compound; functional; remark; segregation energy from the same defect in bulk CuAl2 (negative if bound) [eV]
diffusion of the interstitial F along the (101)[010] symmetric tilt grain boundary in θ-CuAl2; DFT-r2SCAN; "not checked against measurements; a lower structure of the clean boundary exists"; -0.65